freestanding (110)-oriented Hf0.5Zr0.5O2 thin film 12 cation layers thick, cut from the ferroelectric orthorhombic Pca2_1 phase, c-axis polarization, alternating hafnium and zirconium planes, uncovered surfaces by one-shot HSE06 on r2SCAN+rVV10 orbitals and geometries (remark: this method missed its lab check; the k-mesh can miss a band edge) → mean bulk-based ionization potential (IP) of the top and bottom surfaces 6.91 eV
freestanding (001)-oriented HfO2 thin film 6 cation layers thick, cut from the ferroelectric orthorhombic Pca2_1 phase, polar axis [001], adsorbates: Cl⁻ (positive face) and H⁺ (negative face), 1 each per 26 Å² by r2SCAN+rVV10 (remark: the same calculation in HSE06 missed its lab check; sensitive to the arrangement of H; the k-mesh can miss a band edge) → IE from the bulk valence band edge (P⁺ face) 7.28 eV, E_vac − E_VBM(bulk) at the negative polar surface 6.88 eV
slab model of the tetragonal ZrO2 (101) surface (P42/nmc, free-standing, 5 cation layers), indices w.r.t. 3.6×3.6×5.2 Å cell, O swapped for 2 F on both sides, 1× per side per 45 Å² by r2SCAN+rVV10 (remark: the same calculation in HSE06 missed its lab check; the k-mesh can miss a band edge) → mean bulk-based ionization potential (IP) of the top and bottom surfaces 8.37 eV